DFT results

Compound  Space group  Case  Theory  Remark  Result
Ti<sub>3</sub>InN  #12  point defect Si<sub>In</sub>, 1 out of 6  r2SCAN  -  cell length a 9.838 Å; lattice parameter b 4.136 Å; c-axis lattice parameter 7.974 Å; mean distance between the dopant and its 14 nearest neighbours 2.990 Å; volume change per atom -1.895 %
NiCu<sub>2</sub>Sn<sub>4</sub>  #166  -  r2SCAN  -  cell volume per atom 19.4 Å³/atom
Ru<sub>2</sub>CoNi<sub>3</sub>  #156  (11-20) slab, thickness t = 3.9 Å  HSE06  -  computed bandgap energy 0.00 eV
RbK5As2  P3m1  (11-20) surface, 5.8 Å film  r2SCAN  -  computed bandgap energy 0.16 eV
Pb<sub>4</sub>Sn<sub>4</sub>Se<sub>2</sub>Te<sub>3</sub>S<sub>3</sub>  #12  -  vdW-DF2  doubtful: it includes the strain energy of another functional's geometry  enthalpy of mixing ΔH<sub>mix</sub> from the Cmmm end members Pb<sub>2</sub>Sn<sub>2</sub>SeTe<sub>3</sub> and Pb<sub>2</sub>Sn<sub>2</sub>SeS<sub>3</sub> 23.18 meV/atom
TiFe6Sn6  P6/mmm  -  LDA  not the ground state  D(E) averaged from about 0.4 eV below to about 0.4 eV above E<sub>F</sub> 0.986 states/eV per atom; spin polarisation near the Fermi level -26.85 %; largest local spin magnetic moment μ<sub>spin</sub> 2.082 Bohr magnetons
zinc aluminum selenide (ZnAl<sub>2</sub>Se<sub>4</sub>)  #121  (101) slab, thickness t = 4.9 Å  sX-LDA  -  ionization energy 6.82 eV
Sn<sub>8</sub>Bi<sub>2</sub>AsP<sub>3</sub>  #6  -  MACE-MPA-0 (machine-learned potential)  doubtful: it relaxed to a cell whose proportions differ from the given one's by over 8%  modulus of rigidity (Hill average) 15.28 GPa; Hill-averaged Young's modulus 40.99 GPa; maximum phonon frequency at Γ (simulation cell) 225.2 cm⁻¹; enthalpy of mixing ΔH<sub>mix</sub> from the R-3m end members Sn<sub>4</sub>BiP<sub>2</sub> and Sn<sub>4</sub>BiAs<sub>2</sub> 2.529 meV/atom; VRH Poisson's ratio 0.341; polycrystalline longitudinal sound velocity 3.033 km/s